* bare Cu(100), surface Cu atom (bonded to H and 8 Cu, and to Si of the adsorbate; 0.1 Å above the adsorbate-free surface's top heavy atom) beside reacted SiH2Cl2 (split into ClH2Si (on Cu) and Cl (on Cu)), coverage 0.99 per nm²: r2SCAN on r2SCAN+rVV10 geometries (remark: other products may be lower) initial-state Bader charge of Cu (no core hole) 0.06 e, net Bader charge of the core-ionized copper atom, core-hole charge included 0.56 e